First-principles data

rhombohedral Yb$_6$TeO$_{12}$ [#148]
functional: r²SCAN
nearest neighbours (Te–O): 1.94 Å
nearest neighbours (Yb–O): 2.15 Å

hexagonal RhPd$_2$Zn$_3$Ga$_3$ [#189]
functional: r²SCAN
reflectance (450 nm): 50 %
reflectance (550 nm): 60 %
reflectance (633 nm): 59 %
reflectance (650 nm): 60 %